Computed values

crystal & functional & remark & Allen-Feldman thermal conductivity at 300 K [W/(m K)] & thermal diffusivity at 300 K [mm²/s] \\
\hline
a-Ge$_{0.38}$As$_{0.23}$Te$_{0.39}$ & r²SCAN+rVV10 & a learned potential made the glass; this method failed its lab check; its conductivities tend to be low & 0.164 & 0.121 \\
a-Si$_{0.53}$Al$_{0.47}$O$_{1.77}$ & r²SCAN+rVV10 & a learned potential made the glass; this method failed its lab check; its conductivities tend to be low & 0.967 & 0.501 \\
amorphous B58Si42 at 2.279 g/cm³ & r²SCAN+rVV10 & a learned potential made the glass; this method failed its lab check; its conductivities tend to be low & 0.782 & 0.380 \\
a-Zr$_{0.61}$Al$_{0.39}$O$_{1.8}$ & r²SCAN+rVV10 & a learned potential made the glass; this method failed its lab check; its conductivities tend to be low & 1.09 & 0.433 \\
a-Si$_{0.5}$Mg$_{0.4}$Li$_{0.1}$O$_{1.45}$ & r²SCAN+rVV10 & a learned potential made the glass; this method failed its lab check; its conductivities tend to be low & 1.05 & 0.484 \\
a-Si$_{0.55}$Ge$_{0.45}$O$_{2}$ & r²SCAN+rVV10 & a learned potential made the glass; the cells have voids; this method failed its lab check; its conductivities tend to be low & 0.690 & 0.409 \\
a-In$_{0.15}$Ge$_{0.23}$Sb$_{0.24}$Te$_{0.38}$ & r²SCAN+rVV10 & a learned potential made the glass; this method failed its lab check; its conductivities tend to be low & 0.163 & 0.128 \\
a-Hf$_{0.58}$Zr$_{0.23}$La$_{0.19}$O$_{1.91}$ & r²SCAN+rVV10 & a learned potential made the glass; this method failed its lab check; its conductivities tend to be low & 0.794 & 0.330 \\
amorphous Al89Si11 oxide & r²SCAN+rVV10 & a learned potential made the glass; this method failed its lab check; its conductivities tend to be low & 1.43 & 0.602 \\
amorphous Si79Al21 oxynitride with 70% N & r²SCAN+rVV10 & a learned potential made the glass; this method failed its lab check; its conductivities tend to be low & 1.29 & 0.620 \\
a-Ta$_{0.74}$Al$_{0.16}$Zr$_{0.1}$O$_{2.29}$ & r²SCAN+rVV10 & a learned potential made the glass; this method failed its lab check; its conductivities tend to be low & 0.695 & 0.317 \\
amorphous Si66Ca34 oxynitride with 52% N & r²SCAN+rVV10 & a learned potential made the glass; this method failed its lab check; its conductivities tend to be low & 0.954 & 0.470 \\
a-Ta$_{0.5}$Bi$_{0.45}$Ge$_{0.05}$O$_{2.02}$ & r²SCAN+rVV10 & a learned potential made the glass; this method failed its lab check; its conductivities tend to be low & 0.566 & 0.267 \\
a-Zn$_{0.67}$Sn$_{0.33}$O$_{x}$ & r²SCAN+rVV10 & a learned potential made the glass; this method failed its lab check; its conductivities tend to be low & 0.815 & 0.304 \\
amorphous Si60B40 at 1.956 g/cm³ & r²SCAN+rVV10 & a learned potential made the glass; this method failed its lab check; its conductivities tend to be low & 0.623 & 0.373 \\
a-Ta$_{0.52}$Ge$_{0.48}$O$_{2.26}$ & r²SCAN+rVV10 & a learned potential made the glass; this method failed its lab check; its conductivities tend to be low & 0.585 & 0.285 \\
amorphous Sb23Ga17Se60 & r²SCAN+rVV10 & a learned potential made the glass; this method failed its lab check; its conductivities tend to be low & 0.180 & 0.131 \\
a-Si$_{0.91}$Ba$_{0.09}$O$_{1.91}$ & r²SCAN+rVV10 & a learned potential made the glass; this method failed its lab check; its conductivities tend to be low & 0.835 & 0.495 \\
a-Si$_{0.5}$K$_{0.3}$Na$_{0.2}$O$_{1.25}$ & r²SCAN+rVV10 & a learned potential made the glass; this method failed its lab check; its conductivities tend to be low & 0.618 & 0.335 \\
amorphous Ti23Ta22Te55 oxide & r²SCAN+rVV10 & a learned potential made the glass; this method failed its lab check; its conductivities tend to be low & 0.602 & 0.280 \\
amorphous hafnium scandium oxynitride (Sc/(Hf+Sc) = 0.09, N/(N+O) = 0.29) & r²SCAN+rVV10 & a learned potential made the glass; this method failed its lab check; its conductivities tend to be low & 0.828 & 0.333 \\
a-Ga$_{0.68}$In$_{0.25}$Zn$_{0.07}$O$_{x}$ & r²SCAN+rVV10 & a learned potential made the glass; this method failed its lab check; its conductivities tend to be low & 0.799 & 0.318 \\
amorphous Hf85Lu9Sr6 oxynitride with 50% N & r²SCAN+rVV10 & a learned potential made the glass; this method failed its lab check; its conductivities tend to be low & 0.790 & 0.331 \\
amorphous Ge30Ga25Sn25W20 oxide & r²SCAN+rVV10 & a learned potential made the glass; this method failed its lab check; its conductivities tend to be low & 0.549 & 0.262 \\
a-Ge$_{0.31}$Te$_{0.16}$Se$_{0.53}$ & r²SCAN+rVV10 & a learned potential made the glass; this method failed its lab check; its conductivities tend to be low & 0.149 & 0.118 \\
a-Hf$_{0.54}$Sr$_{0.46}$O$_{1.54}$ & r²SCAN+rVV10 & a learned potential made the glass; this method failed its lab check; its conductivities tend to be low & 0.659 & 0.305 \\
a-Ta$_{0.64}$La$_{0.36}$O$_{2.14}$ & r²SCAN+rVV10 & a learned potential made the glass; this method failed its lab check; its conductivities tend to be low & 0.649 & 0.301 \\
a-Ge$_{0.24}$Te$_{0.21}$Se$_{0.55}$ & r²SCAN+rVV10 & a learned potential made the glass; this method failed its lab check; its conductivities tend to be low & 0.130 & 0.106 \\
a-Si$_{0.53}$Y$_{0.3}$La$_{0.17}$O$_{1.77}$ & r²SCAN+rVV10 & a learned potential made the glass; this method failed its lab check; its conductivities tend to be low & 0.670 & 0.327 \\
a-Si$_{3}$N$_{4}$–AlN (62.5 mol% Si$_{3}$N$_{4}$, 37.5 mol% AlN) & r²SCAN+rVV10 & a learned potential made the glass; this method failed its lab check; its conductivities tend to be low & 1.49 & 0.708 \\
a-Ge$_{0.42}$Te$_{0.2}$S$_{0.38}$ & r²SCAN+rVV10 & a learned potential made the glass; this method failed its lab check; its conductivities tend to be low & 0.177 & 0.130 \\
a-Sb$_{0.32}$Te$_{0.5}$Se$_{0.18}$ & r²SCAN+rVV10 & a learned potential made the glass; this method failed its lab check; its conductivities tend to be low & 0.160 & 0.135 \\